Calculated properties

a-GaZnO (Ga:Zn = 5:1), Ga atom (bonded to 4 O; to 5 O without the defect; 3.04 Å from the defect) at interstitial H (charge +1; as a hydroxyl; nearest metals Ga at 2.4 Å, Ga at 2.5 Å, Ga at 2.9 Å, Ga at 3.0 Å and Ga at 3.0 Å); r2SCAN (remark: not checked against measurements; a learned potential made the glass; without the cell's charged background, about 0.2 eV higher per unit of positive charge; with the core hole its sign may differ); initial-state Ga 1s binding energy relative to the average for gallium in the defect-free film: 0.15 eV; initial-state ΔBE(Ga 1s) vs. the same atom without the defect: 0.12 eV